DFT results

SnCa4P [P4/mmm] | DFT (r2SCAN) | DOS near EF (about ±0.2 eV): 0.387 states/eV per atom | Drude plasma energy ħω_p averaged over directions: 2.439 eV | basal-plane Drude plasma energy ħω_p: 2.223 eV | Drude plasma energy ħω_p along the c axis: 2.824 eV | bulk resistivity × MFP, directional mean: 35.12 10⁻¹⁶ Ω m² | basal-plane ρλ: 40.91 10⁻¹⁶ Ω m²
Ca2H2O2ClBr [P3m1] | hybrid DFT (HSE06) | computed E_gap: 5.70 eV
PbCs2Cl2At2 [I4/mmm] | DFT (r2SCAN) | low-frequency dielectric constant: 10.9
ZnMg2SSe2 [Imm2] | hybrid DFT (HSE06) | computed E_gap: 3.27 eV